Relaxed structures from a DFT study of Ru substituting for Ni at the coincidence interface of NiAl(110) with N-terminated wurtzite AlN(000-1)

They can include metastable forms and reference structures, such as a clean host or a free molecule. Learned potentials proposed many of the starting structures, and made any amorphous part.

A periodic cell (Al98N44Ni53Ru), relaxed in r2SCAN with the first 38 atoms held:
196
Lattice="0 8.0993 0 -11.4542 0 0 0.2327 -0.3445 24.4566" pbc="T T T"
N -10.831 3.317 20.547
N -6.683 7.758 20.545
N -9.78 0.406 20.621
N -1.451 1.138 20.65
N -4.585 1.871 20.622
N -7.696 2.583 20.568
N -2.509 4.079 20.589
N -5.62 4.825 20.615
N -8.712 5.543 20.612
N -0.382 6.274 20.596
N -3.549 7.023 20.559
Al -2.155 5.847 21.09
Al -3.206 0.655 21.216
Al -6.334 1.389 21.159
Al -9.443 2.183 21.192
Al -1.115 2.923 21.241
Al -10.458 5.036 21.162
Al -5.301 6.611 21.161
Al -0.059 -0.08 21.291
Al -4.247 3.633 21.283
Al -7.349 4.309 21.256
Al -8.4 7.311 21.261
Ni -6.362 7.704 23.45
Ni -9.267 3.592 23.529
Ni -3.523 7.71 23.565
Al -10.706 1.596 23.739
Al -7.821 1.606 23.709
Al -4.938 1.633 23.685
Al -2.098 1.623 23.724
Ni -6.432 3.643 23.675
Ni -0.684 3.629 23.657
Ni -3.584 3.658 23.727
Al -7.819 5.661 23.746
Ni -9.199 7.661 23.707
Ni -0.631 7.693 23.741
Al -10.674 5.668 23.791
Al -4.978 5.652 23.759
Al -2.094 5.662 23.805
Al -10.906 3.974 1.223
Al -8.069 3.974 1.226
Al -8.016 8.029 1.223
Al -5.203 8.042 1.183
Al -2.355 8.037 1.233
Ni -9.471 1.93 1.265
Ni -6.615 1.977 1.266
Ni -3.777 1.98 1.295
Ni -0.908 1.951 1.286
Al -5.206 3.987 1.266
Al -2.331 3.988 1.255
Ni -9.457 6.006 1.328
Ni -6.628 5.992 1.332
Ni -3.788 6.015 1.301
Ni -0.887 6.01 1.305
Al -10.902 8.026 1.267
Al -10.927 1.956 3.271
Al -8.048 1.954 3.273
Al -5.177 1.957 3.279
Al -2.337 1.958 3.288
Ni -9.491 3.98 3.254
Ni -6.618 3.985 3.304
Ni -3.749 3.984 3.316
Ni -0.902 3.974 3.267
Al -10.928 6.002 3.322
Al -8.052 6.006 3.326
Al -5.182 6.009 3.317
Al -2.321 6.006 3.32
Ni -9.481 8.029 3.291
Ni -6.602 8.033 3.25
Ni -3.76 8.032 3.258
Ni -0.914 8.035 3.269
Ni -9.515 1.94 5.249
Ni -6.58 1.952 5.248
Al -10.936 -0.074 5.297
Al -5.167 -0.074 5.306
Al -2.334 -0.074 5.323
Ni -3.736 1.965 5.318
Ni -0.925 1.955 5.281
Al -10.937 3.984 5.305
Al -8.067 3.979 5.289
Al -5.179 3.978 5.33
Ni -6.6 5.981 5.336
Ni -3.745 5.992 5.341
Al -8.033 8.021 5.287
Al -2.308 3.987 5.358
Ni -9.507 6.01 5.35
Ni -0.899 6.013 5.4
Al -8.032 1.957 7.182
Ni -9.502 -0.083 7.288
Ni -6.581 -0.082 7.31
Ni -0.882 -0.081 7.337
Al -10.943 1.976 7.27
Al -5.184 1.971 7.33
Ni -9.481 3.972 7.282
Ni -6.651 4.004 7.326
Al -8.053 6.019 7.329
Ni -3.746 -0.056 7.369
Al -2.334 1.96 7.387
Ni -3.777 3.995 7.378
Ni -0.886 3.988 7.431
Al -10.896 5.957 7.427
Al -5.179 6.019 7.375
Al -2.326 6.002 7.409
Ni -9.435 1.948 9.087
Ni -6.737 2.08 9.216
Al -8.029 0.072 9.255
Al -10.822 -0.074 9.371
Al -2.24 -0.107 9.38
Al -5.238 -0.012 9.371
Ru -0.812 1.937 9.427
Ni -10.737 3.992 9.436
Al -8.219 4.011 9.394
Al -5.293 4.045 9.362
Al -2.397 3.977 9.411
Ni -9.401 6.142 9.43
Ni -6.683 6.112 9.392
Ni -3.833 1.963 9.466
Ni -0.834 5.922 9.468
Ni -3.759 6.049 9.485
Ni -3.669 -0.017 11.222
Al -10.312 2.231 11.197
Al -5.73 1.956 11.296
Ni -0.918 3.773 11.255
Ni -3.995 3.864 11.321
Ni -6.809 4.359 11.271
Al -10.744 5.528 11.306
Al -8.058 6.502 11.32
Ni -0.654 7.935 11.312
Al -2.247 5.942 11.432
Al -5.19 6.152 11.368
Al -2.377 1.948 11.527
N -9.555 2.164 12.97
N -8.358 7.257 13.042
N -3.158 0.767 13.117
N -6.266 1.46 13.066
N -0.099 -0.054 13.204
N -1.204 2.899 13.154
N -7.374 4.383 13.177
N -10.505 5.171 13.177
N -5.278 6.581 13.217
N -4.235 3.659 13.279
N -2.178 5.881 13.32
Al -9.791 0.377 13.603
Al -7.746 2.618 13.573
Al -10.883 3.385 13.689
Al -6.642 7.801 13.67
Al -1.401 1.122 13.812
Al -4.554 1.914 13.787
Al -2.52 4.117 13.794
Al -5.636 4.803 13.774
Al -8.74 5.533 13.772
Al -0.43 6.335 13.808
Al -3.538 7.095 13.759
N -9.771 0.387 15.544
N -7.721 2.591 15.534
N -10.83 3.342 15.595
N -8.744 5.548 15.643
N -6.672 7.775 15.583
N -1.451 1.136 15.676
N -4.577 1.866 15.661
N -2.492 4.083 15.692
N -5.627 4.814 15.666
N -0.405 6.288 15.693
N -3.545 7.057 15.662
Al -0.049 -0.048 16.222
Al -6.343 1.426 16.183
Al -9.445 2.138 16.16
Al -1.116 2.899 16.234
Al -4.246 3.635 16.234
Al -7.372 4.34 16.193
Al -10.484 5.093 16.225
Al -2.163 5.851 16.233
Al -5.3 6.583 16.2
Al -8.41 7.316 16.189
Al -3.199 0.698 16.26
N -0.069 -0.021 18.123
N -3.201 0.723 18.146
N -6.333 1.446 18.087
N -9.45 2.164 18.068
N -1.121 2.912 18.12
N -4.256 3.653 18.127
N -7.373 4.374 18.098
N -10.479 5.113 18.119
N -2.162 5.868 18.135
N -5.302 6.6 18.1
N -8.423 7.332 18.089
Al -9.784 0.421 18.714
Al -1.448 1.162 18.736
Al -4.591 1.903 18.71
Al -7.712 2.622 18.671
Al -10.826 3.35 18.668
Al -2.508 4.097 18.694
Al -5.632 4.838 18.702
Al -8.73 5.572 18.7
Al -0.398 6.314 18.689
Al -3.555 7.056 18.67
Al -6.681 7.786 18.658

A periodic cell (Al98N44Ni53Ru), relaxed in r2SCAN with the first 38 atoms held:
196
Lattice="0 8.0993 0 -11.4542 0 0 0.2327 -0.3445 24.4566" pbc="T T T"
N -10.831 3.317 20.547
N -6.683 7.758 20.545
N -9.78 0.406 20.621
N -1.451 1.138 20.65
N -4.585 1.871 20.622
N -7.696 2.583 20.568
N -2.509 4.079 20.589
N -5.62 4.825 20.615
N -8.712 5.543 20.612
N -0.382 6.274 20.596
N -3.549 7.023 20.559
Al -2.155 5.847 21.09
Al -3.206 0.655 21.216
Al -6.334 1.389 21.159
Al -9.443 2.183 21.192
Al -1.115 2.923 21.241
Al -10.458 5.036 21.162
Al -5.301 6.611 21.161
Al -0.059 -0.08 21.291
Al -4.247 3.633 21.283
Al -7.349 4.309 21.256
Al -8.4 7.311 21.261
Ni -6.362 7.704 23.45
Ni -9.267 3.592 23.529
Ni -3.523 7.71 23.565
Al -10.706 1.596 23.739
Al -7.821 1.606 23.709
Al -4.938 1.633 23.685
Al -2.098 1.623 23.724
Ni -6.432 3.643 23.675
Ni -0.684 3.629 23.657
Ni -3.584 3.658 23.727
Al -7.819 5.661 23.746
Ni -9.199 7.661 23.707
Ni -0.631 7.693 23.741
Al -10.674 5.668 23.791
Al -4.978 5.652 23.759
Al -2.094 5.662 23.805
Al -10.908 3.974 1.224
Al -8.072 3.975 1.227
Al -8.02 8.033 1.222
Al -5.207 8.046 1.179
Al -2.358 8.04 1.23
Ni -9.473 1.931 1.27
Ni -6.62 1.98 1.27
Ni -3.779 1.982 1.297
Ni -0.907 1.95 1.296
Al -5.209 3.989 1.266
Al -2.332 3.988 1.255
Ni -9.456 6.006 1.318
Ni -6.631 5.995 1.329
Ni -3.792 6.018 1.295
Ni -0.888 6.01 1.299
Al -10.903 8.03 1.266
Ni -6.609 8.042 3.246
Ni -3.77 8.044 3.25
Al -10.926 1.965 3.285
Al -8.058 1.963 3.285
Al -5.185 1.966 3.279
Al -2.336 1.967 3.29
Ni -9.492 3.99 3.257
Ni -6.624 3.993 3.306
Ni -3.756 3.988 3.314
Ni -0.905 3.983 3.277
Al -10.927 6.009 3.308
Al -8.054 6.014 3.323
Al -5.185 6.016 3.312
Al -2.334 6.013 3.301
Ni -9.482 8.033 3.287
Ni -0.914 8.039 3.267
Al -10.943 -0.051 5.291
Al -8.037 -0.062 5.285
Al -5.171 -0.063 5.301
Al -2.346 -0.054 5.31
Ni -9.524 1.962 5.287
Ni -6.581 1.968 5.253
Ni -3.743 1.98 5.311
Ni -0.933 1.974 5.303
Al -10.944 3.999 5.311
Al -8.076 3.994 5.296
Al -5.176 3.993 5.333
Ni -9.519 6.032 5.334
Ni -6.595 5.993 5.328
Ni -3.74 6.008 5.335
Ni -0.921 6.041 5.336
Al -2.314 4.001 5.362
Al -8.039 1.97 7.189
Ni -9.513 -0.057 7.281
Ni -6.578 -0.066 7.303
Ni -0.91 -0.031 7.313
Al -10.964 1.998 7.311
Al -5.183 1.977 7.323
Ni -9.506 4.009 7.309
Ni -6.643 3.998 7.325
Al -8.033 6.029 7.3
Ni -3.742 -0.04 7.367
Al -2.344 1.972 7.394
Ni -3.762 3.995 7.395
Ni -0.895 3.984 7.441
Al -10.963 5.996 7.364
Al -5.171 6.023 7.369
Al -2.322 6.011 7.404
Ni -9.44 1.939 9.1
Ni -6.729 2.042 9.208
Al -8.039 0.056 9.256
Al -2.251 -0.09 9.364
Al -10.863 -0.048 9.351
Al -5.239 -0.032 9.368
Ni -0.845 1.884 9.417
Ni -10.85 3.866 9.435
Al -8.192 3.945 9.394
Al -2.362 3.937 9.418
Al -5.287 4.026 9.359
Ru -9.45 6.061 9.389
Ni -6.664 6.09 9.38
Ni -3.881 1.955 9.453
Ni -0.828 5.927 9.489
Ni -3.748 6.025 9.479
Ni -3.67 -0.079 11.207
Al -10.359 2.147 11.219
Ni -0.689 -0.041 11.292
Al -5.743 1.944 11.294
Ni -0.935 3.596 11.28
Ni -3.989 3.831 11.317
Ni -6.799 4.345 11.269
Al -10.747 5.372 11.335
Al -8.086 6.484 11.334
Al -2.249 5.898 11.419
Al -5.196 6.124 11.364
Al -2.462 1.875 11.486
N -9.548 2.15 12.982
N -3.164 0.758 13.11
N -6.263 1.453 13.066
N -8.354 7.25 13.051
N -0.095 -0.054 13.186
N -1.18 2.905 13.195
N -7.375 4.377 13.177
N -10.503 5.161 13.201
N -5.274 6.571 13.213
N -4.227 3.657 13.284
N -2.165 5.874 13.302
Al -9.787 0.369 13.612
Al -7.746 2.611 13.574
Al -10.87 3.373 13.71
Al -6.637 7.793 13.671
Al -1.398 1.126 13.799
Al -4.553 1.911 13.787
Al -2.509 4.112 13.796
Al -5.634 4.795 13.775
Al -8.736 5.528 13.783
Al -0.425 6.336 13.808
Al -3.532 7.084 13.752
N -9.769 0.381 15.55
N -7.716 2.586 15.537
N -10.82 3.336 15.613
N -6.667 7.77 15.584
N -1.449 1.131 15.67
N -4.573 1.862 15.661
N -2.489 4.083 15.694
N -5.625 4.809 15.666
N -8.74 5.544 15.651
N -0.403 6.288 15.691
N -3.54 7.05 15.655
Al -0.049 -0.049 16.224
Al -6.338 1.422 16.184
Al -9.439 2.132 16.166
Al -1.113 2.895 16.232
Al -4.242 3.632 16.234
Al -7.368 4.335 16.196
Al -10.481 5.091 16.229
Al -2.16 5.848 16.236
Al -5.295 6.578 16.198
Al -8.405 7.312 16.192
Al -3.195 0.693 16.256
N -0.068 -0.022 18.124
N -3.199 0.72 18.143
N -6.33 1.443 18.087
N -9.446 2.161 18.073
N -1.12 2.909 18.12
N -4.254 3.651 18.127
N -7.37 4.371 18.101
N -10.478 5.113 18.122
N -2.16 5.867 18.137
N -5.299 6.598 18.099
N -8.42 7.33 18.091
Al -9.782 0.419 18.715
Al -1.447 1.16 18.736
Al -4.589 1.9 18.709
Al -7.709 2.619 18.672
Al -10.825 3.348 18.667
Al -2.506 4.094 18.693
Al -5.63 4.836 18.702
Al -8.728 5.57 18.7
Al -0.397 6.313 18.691
Al -3.553 7.054 18.67
Al -6.678 7.784 18.658

A periodic cell (Al98N44Ni53Ru), relaxed in r2SCAN with the first 38 atoms held:
196
Lattice="0 8.0993 0 -11.4542 0 0 0.2327 -0.3445 24.4566" pbc="T T T"
N -10.831 3.317 20.547
N -6.683 7.758 20.545
N -9.78 0.406 20.621
N -1.451 1.138 20.65
N -4.585 1.871 20.622
N -7.696 2.583 20.568
N -2.509 4.079 20.589
N -5.62 4.825 20.615
N -8.712 5.543 20.612
N -0.382 6.274 20.596
N -3.549 7.023 20.559
Al -2.155 5.847 21.09
Al -3.206 0.655 21.216
Al -6.334 1.389 21.159
Al -9.443 2.183 21.192
Al -1.115 2.923 21.241
Al -10.458 5.036 21.162
Al -5.301 6.611 21.161
Al -0.059 -0.08 21.291
Al -4.247 3.633 21.283
Al -7.349 4.309 21.256
Al -8.4 7.311 21.261
Ni -6.362 7.704 23.45
Ni -9.267 3.592 23.529
Ni -3.523 7.71 23.565
Al -10.706 1.596 23.739
Al -7.821 1.606 23.709
Al -4.938 1.633 23.685
Al -2.098 1.623 23.724
Ni -6.432 3.643 23.675
Ni -0.684 3.629 23.657
Ni -3.584 3.658 23.727
Al -7.819 5.661 23.746
Ni -9.199 7.661 23.707
Ni -0.631 7.693 23.741
Al -10.674 5.668 23.791
Al -4.978 5.652 23.759
Al -2.094 5.662 23.805
Al -10.915 3.965 1.219
Al -8.075 3.965 1.219
Al -8.023 8.02 1.221
Al -5.209 8.033 1.179
Al -2.361 8.028 1.232
Ni -9.48 1.921 1.262
Ni -0.916 1.94 1.286
Ni -6.62 1.968 1.261
Ni -3.78 1.97 1.29
Al -5.21 3.978 1.261
Al -2.337 3.979 1.252
Ni -9.463 5.996 1.324
Ni -6.633 5.983 1.333
Ni -3.793 6.006 1.302
Ni -0.894 5.999 1.302
Al -10.91 8.016 1.266
Ni -9.504 3.957 3.24
Ni -6.611 8.01 3.245
Al -10.943 1.936 3.268
Al -8.059 1.931 3.258
Al -5.188 1.935 3.268
Al -2.346 1.938 3.286
Ni -6.626 3.966 3.293
Ni -3.76 3.963 3.309
Ni -0.918 3.957 3.266
Al -10.941 5.981 3.316
Al -8.065 5.984 3.32
Al -5.189 5.987 3.318
Al -2.335 5.987 3.32
Ni -9.496 8.008 3.289
Ni -3.772 8.011 3.257
Ni -0.928 8.015 3.272
Ni -9.522 1.911 5.227
Ni -6.599 1.914 5.227
Ni -3.761 1.931 5.299
Ni -0.943 1.924 5.287
Al -10.955 3.95 5.294
Al -8.074 3.948 5.264
Al -5.196 3.947 5.318
Ni -9.533 5.976 5.34
Ni -6.615 5.953 5.329
Ni -3.754 5.961 5.348
Al -10.955 7.995 5.293
Al -8.055 7.984 5.277
Al -5.182 7.99 5.309
Al -2.353 7.994 5.331
Al -2.33 3.952 5.359
Ni -0.919 5.983 5.386
Al -8.053 1.907 7.164
Ni -9.469 3.916 7.232
Al -10.945 1.935 7.262
Al -5.226 1.917 7.301
Ni -6.67 3.958 7.312
Al -8.09 5.967 7.319
Ni -9.528 7.97 7.28
Ni -6.626 7.958 7.302
Ni -0.894 7.981 7.349
Al -2.374 1.904 7.368
Ni -3.823 3.946 7.375
Ni -0.909 3.912 7.418
Al -10.92 5.896 7.422
Al -5.206 5.973 7.375
Al -2.332 5.955 7.416
Ni -3.77 7.993 7.396
Ni -9.442 1.886 9.087
Al -8.078 0.007 9.249
Ni -6.766 2.01 9.199
Ni -0.82 1.863 9.274
Ni -10.759 3.873 9.334
Al -10.852 -0.106 9.367
Al -5.302 -0.085 9.369
Al -2.239 -0.123 9.388
Ni -3.988 1.91 9.422
Al -2.453 3.892 9.354
Al -8.237 3.954 9.37
Al -5.344 4.004 9.368
Ni -9.465 6.069 9.442
Ni -6.751 6.056 9.385
Ni -0.809 5.88 9.497
Ni -3.765 5.994 9.472
Al -10.253 2.147 11.245
Ru -0.951 3.494 11.202
Ni -3.722 7.921 11.178
Ni -0.646 0.273 11.296
Al -5.774 1.946 11.293
Ni -4.006 3.814 11.322
Ni -6.859 4.334 11.28
Al -10.707 5.279 11.315
Al -8.099 6.475 11.327
Al -2.643 1.804 11.432
Al -2.245 5.8 11.423
Al -5.231 6.06 11.358
N -9.493 2.163 13.018
N -8.344 7.262 13.04
N -3.17 0.772 13.096
N -6.252 1.462 13.071
N -0.087 -0.018 13.17
N -7.356 4.384 13.2
N -10.465 5.195 13.197
N -5.266 6.58 13.195
N -1.138 2.968 13.332
N -4.218 3.68 13.299
N -2.153 5.913 13.299
Al -9.774 0.386 13.62
Al -7.719 2.62 13.607
Al -10.829 3.401 13.725
Al -6.627 7.802 13.664
Al -1.394 1.176 13.787
Al -4.547 1.932 13.791
Al -2.495 4.144 13.812
Al -5.621 4.81 13.791
Al -8.712 5.548 13.792
Al -0.407 6.363 13.792
Al -3.525 7.103 13.751
N -9.758 0.392 15.556
N -7.696 2.598 15.559
N -10.789 3.356 15.634
N -6.657 7.783 15.581
N -1.443 1.141 15.669
N -4.562 1.878 15.664
N -2.489 4.11 15.713
N -5.616 4.828 15.678
N -8.724 5.561 15.658
N -0.39 6.304 15.682
N -3.536 7.069 15.654
Al -0.044 -0.033 16.221
Al -6.323 1.431 16.191
Al -9.425 2.145 16.175
Al -1.1 2.913 16.213
Al -4.234 3.648 16.242
Al -7.357 4.35 16.206
Al -10.468 5.11 16.234
Al -2.149 5.869 16.236
Al -5.286 6.594 16.204
Al -8.394 7.327 16.197
Al -3.184 0.709 16.257
N -0.062 -0.013 18.125
N -3.194 0.729 18.145
N -6.322 1.448 18.093
N -9.438 2.166 18.081
N -1.114 2.918 18.114
N -4.25 3.658 18.134
N -7.365 4.38 18.109
N -10.472 5.126 18.127
N -2.153 5.88 18.139
N -5.293 6.606 18.103
N -8.412 7.338 18.095
Al -9.777 0.425 18.715
Al -1.441 1.17 18.732
Al -4.583 1.907 18.711
Al -7.703 2.625 18.673
Al -10.821 3.355 18.663
Al -2.498 4.102 18.687
Al -5.624 4.844 18.703
Al -8.724 5.578 18.701
Al -0.392 6.323 18.691
Al -3.547 7.063 18.671
Al -6.672 7.79 18.66

A periodic cell (Al98N44Ni53Ru), relaxed in r2SCAN with the first 38 atoms held:
196
Lattice="0 8.0993 0 -11.4542 0 0 0.2327 -0.3445 24.4566" pbc="T T T"
N -10.831 3.317 20.547
N -6.683 7.758 20.545
N -9.78 0.406 20.621
N -1.451 1.138 20.65
N -4.585 1.871 20.622
N -7.696 2.583 20.568
N -2.509 4.079 20.589
N -5.62 4.825 20.615
N -8.712 5.543 20.612
N -0.382 6.274 20.596
N -3.549 7.023 20.559
Al -2.155 5.847 21.09
Al -3.206 0.655 21.216
Al -6.334 1.389 21.159
Al -9.443 2.183 21.192
Al -1.115 2.923 21.241
Al -10.458 5.036 21.162
Al -5.301 6.611 21.161
Al -0.059 -0.08 21.291
Al -4.247 3.633 21.283
Al -7.349 4.309 21.256
Al -8.4 7.311 21.261
Ni -6.362 7.704 23.45
Ni -9.267 3.592 23.529
Ni -3.523 7.71 23.565
Al -10.706 1.596 23.739
Al -7.821 1.606 23.709
Al -4.938 1.633 23.685
Al -2.098 1.623 23.724
Ni -6.432 3.643 23.675
Ni -0.684 3.629 23.657
Ni -3.584 3.658 23.727
Al -7.819 5.661 23.746
Ni -9.199 7.661 23.707
Ni -0.631 7.693 23.741
Al -10.674 5.668 23.791
Al -4.978 5.652 23.759
Al -2.094 5.662 23.805
Al -10.911 3.975 1.223
Al -8.072 3.975 1.223
Al -8.019 8.031 1.217
Al -5.208 8.044 1.174
Al -2.359 8.039 1.228
Ni -9.476 1.932 1.263
Ni -6.617 1.98 1.263
Ni -3.779 1.98 1.292
Ni -0.913 1.951 1.292
Al -5.208 3.988 1.265
Al -2.335 3.988 1.256
Ni -9.458 6.006 1.323
Ni -6.63 5.993 1.331
Ni -3.793 6.016 1.299
Ni -0.89 6.012 1.3
Al -10.906 8.028 1.264
Ni -6.606 8.039 3.238
Ni -3.774 8.037 3.241
Al -10.935 1.962 3.271
Al -8.052 1.96 3.264
Al -5.183 1.964 3.272
Al -2.342 1.963 3.289
Ni -9.493 3.983 3.253
Ni -6.622 3.99 3.303
Ni -3.759 3.988 3.32
Ni -0.912 3.98 3.275
Al -10.929 6.005 3.309
Al -8.055 6.01 3.321
Al -5.189 6.012 3.317
Al -2.335 6.01 3.309
Ni -9.482 8.034 3.277
Ni -0.921 8.034 3.264
Ni -9.511 1.956 5.235
Ni -6.587 1.967 5.234
Al -10.94 -0.06 5.277
Al -8.035 -0.07 5.272
Al -5.181 -0.065 5.298
Al -2.354 -0.059 5.305
Ni -3.758 1.979 5.305
Ni -0.936 1.967 5.292
Al -10.943 3.993 5.303
Al -8.074 3.992 5.289
Al -5.184 3.992 5.344
Ni -9.516 6.02 5.335
Ni -6.605 5.987 5.334
Ni -3.752 6.006 5.338
Ni -0.917 6.024 5.348
Al -2.325 3.995 5.369
Al -8.035 1.966 7.168
Ni -9.501 -0.061 7.255
Ni -6.598 -0.082 7.307
Ni -0.9 -0.044 7.289
Al -10.942 2 7.262
Al -5.209 1.978 7.319
Ni -9.485 3.988 7.291
Ni -6.67 4.017 7.341
Al -8.074 6.028 7.323
Ni -3.764 -0.041 7.356
Al -2.361 1.979 7.37
Ni -3.791 4.002 7.43
Ni -0.892 3.987 7.441
Al -10.913 5.971 7.377
Al -5.19 6.022 7.379
Al -2.332 6.006 7.39
Ni -9.425 1.97 9.072
Al -8.051 0.064 9.249
Ni -6.754 2.074 9.214
Al -2.279 -0.061 9.313
Al -10.804 -0.024 9.272
Ni -0.827 1.944 9.291
Al -5.26 -0.037 9.364
Ni -3.913 1.97 9.436
Ni -10.815 3.924 9.448
Al -2.331 3.939 9.443
Al -8.25 4.014 9.419
Al -5.32 4.045 9.383
Ni -0.825 5.969 9.387
Ni -9.469 6.106 9.412
Ni -6.731 6.098 9.392
Ni -3.736 6 9.473
Ni -3.68 -0.115 11.167
Ru -0.637 -0.02 11.226
Al -10.308 2.092 11.226
Al -5.741 1.936 11.295
Ni -0.893 3.466 11.308
Ni -3.982 3.812 11.315
Ni -6.834 4.361 11.284
Al -10.805 5.438 11.308
Al -8.109 6.493 11.314
Al -2.201 5.935 11.413
Al -5.203 6.123 11.36
Al -2.478 1.809 11.462
N -9.517 2.148 13.001
N -8.353 7.247 13.043
N -3.179 0.759 13.125
N -6.259 1.449 13.065
N -1.162 2.932 13.242
N -7.365 4.372 13.187
N -10.497 5.164 13.176
N -5.273 6.565 13.209
N -0.081 -0.04 13.285
N -4.224 3.657 13.276
N -2.167 5.87 13.3
Al -9.768 0.375 13.638
Al -7.734 2.608 13.589
Al -10.849 3.377 13.71
Al -6.634 7.788 13.666
Al -1.407 1.15 13.807
Al -4.553 1.912 13.792
Al -2.507 4.115 13.805
Al -5.626 4.795 13.78
Al -8.734 5.526 13.774
Al -0.421 6.328 13.811
Al -3.531 7.085 13.752
N -7.707 2.588 15.547
N -9.755 0.382 15.57
N -10.809 3.338 15.619
N -8.736 5.545 15.646
N -6.663 7.77 15.582
N -1.453 1.138 15.682
N -4.574 1.866 15.666
N -2.493 4.086 15.704
N -5.62 4.811 15.67
N -0.4 6.279 15.698
N -3.537 7.052 15.658
Al -0.048 -0.048 16.215
Al -6.335 1.421 16.188
Al -9.432 2.135 16.174
Al -1.108 2.9 16.23
Al -4.242 3.633 16.241
Al -7.365 4.338 16.197
Al -10.476 5.091 16.233
Al -2.159 5.849 16.239
Al -5.291 6.58 16.199
Al -8.399 7.31 16.198
Al -3.194 0.696 16.258
N -0.066 -0.021 18.122
N -3.199 0.721 18.147
N -6.328 1.442 18.091
N -9.443 2.162 18.08
N -1.117 2.912 18.122
N -4.254 3.651 18.133
N -7.368 4.373 18.102
N -10.474 5.115 18.126
N -2.159 5.869 18.141
N -5.297 6.598 18.101
N -8.416 7.328 18.096
Al -9.781 0.418 18.712
Al -1.445 1.161 18.732
Al -4.588 1.9 18.71
Al -7.707 2.62 18.672
Al -10.823 3.349 18.667
Al -2.504 4.095 18.692
Al -5.628 4.837 18.702
Al -8.726 5.57 18.701
Al -0.395 6.315 18.688
Al -3.551 7.055 18.67
Al -6.676 7.783 18.659
